According to G0W0 with spin-orbit coupling, BiAsO$_3$ (#11) has a calculated VBM–CBM gap of 3.2 eV. According to HSE06, Ba4RuO6 (R-3c) has a calculated smallest direct band-gap energy E$_g$,dir of 1.88 eV. At the r2SCAN+rVV10 level, a (001)-oriented In$_2$TiSe$_5$ surface (#2) shows an E$_{vac}$ − E$_{VBM}$ of 6.0 eV. According to r2SCAN, LaYSn$_2$O$_7$ (#74) has a V/N of 13 Å^3/atom.